Calculations on BeMnF4 in I41/amd with r2SCAN+U, at 300 K with vibrations yield a V(300 K) from r2SCAN+U including phonons of 10.91 Å³/atom.